DFT results

monoclinic HfO2 in P21/c, vacancy of Hf, charge -1, spin 1/2, about C1 symmetry, nucleus: Hf with 7 O at 2.02 to 2.26 Å, 3.1 Å from the atom with the most spin by HSE06 (remark: the state is in doubt; the isotropic part lacks core polarization) -> hafnium-177 hyperfine interaction tensor eigenvalue closest to zero -4.15 MHz, intermediate-magnitude principal value of the ¹⁷⁷Hf hyperfine tensor -5.36 MHz, largest-magnitude principal value of the ¹⁷⁷Hf hyperfine tensor -6.16 MHz